Computed values

Within r²SCAN, Pd_{Cu} in Cu₂ZnGeTe₄ (space group I4̄2m) (12.5% Pd substitution) is found to have an a of 6.016 Å, a c of 12.09 Å, an average distance from the impurity site to the 4 nearest atoms of 2.608 Å and a relative change in volume per atom of 0.520 %.